At the r2SCAN level, Tl4SiS4 (Cc) shows a V/N of 28.4 Å³/atom.

According to r2SCAN, Cu7Ga intermetallic (Fm-3m) has a V/N of 11.8 Å³/atom.

At the r2SCAN level, the barium scandium oxide Ba4Sc3O10 (I4/mmm) shows a V/N of 15.4 Å³/atom.

According to r2SCAN, the cobalt rhodium silicide CoRh4Si2 (R-3m) has a V/N of 13.5 Å³/atom.